Formula; Space group; Method; Result
Fr₂SnTe₂Se; No. 12; r²SCAN+rVV10; "theoretical Eg^dir 1.75 eV; bandgap calculated with spin–orbit coupling (SOC) 1.60 eV; theoretical minimum direct band gap with spin-orbit coupling 1.61 eV"
CaV2O6·4H2O; P-1; DFT (r2SCAN); theoretical Eg^dir 3.48 eV